Simulation summary

According to PET-OMat-S (machine-learned potential), MgHfCu$_{2}$ [P4/mmm] has a lowest optical-branch frequency at the BZ center (negative for an imaginary mode) of 127.1 1/cm.

According to GW (G0W0 from r²SCAN), GaAl$_{5}$PAs$_{5}$ [P3m1] (+1.2% biaxial strain in the (0001) plane) has a calculated band gap of 2.19 eV.